Calculated properties

Q: What does r2SCAN+SOC give for an orthorhombic CaPdBi(100) slab [Pnma] (film thickness 14.8 Å)?
A: The near-Fermi-level density of states (DOS, window half-width ≈ 0.2 eV) is 0.400 states/eV per atom.